- YNiRh2Si2 (Imma): DFT-r2SCAN formation energy from the elements -1.0 eV per atom